Crystal & Symmetry & Method & Density of states within about 0.4 eV of the Fermi energy [states/eV per atom] & Electron spin polarization in an energy window around EF [%] & Maximum spin magnetic moment on a single atom [μ_B] \\
\hline
MoMnN & P2/c & DFT-r2SCAN & 0.598 & 3.46 & 3.000 \\